When VCoGe (F-43m) is calculated with DFT (LDA) (remark: doubtful), the harmonic mean of the directional hole effective masses is 0.688 m₀. We ran DFT-HSE06 on WIr3 (Pm-3m) and found that its DOS near EF (about ±0.2 eV) is 0.525 states/eV per atom and its mean Fermi velocity ⟨vF⟩ is 5.512 10⁵ m/s. We ran MACE-MPA-0 (machine-learned potential) on Zn3Si5 (R-3m) and found that its frequency of the lowest Γ-point optical mode (negative values denote imaginary frequencies) is -112.0 1/cm. We ran DFT-PBEsol on NaBrF2 (P6_3/mmc) (remark: doubtful: the cell is unstable against strain in DFT) and found that its elastic constant C11 is 38.14 GPa, its elastic constant C12 is 13.73 GPa, its elastic constant C13 is 21.20 GPa, its elastic constant C33 is 72.99 GPa and its elastic constant C44 is -6.28 GPa.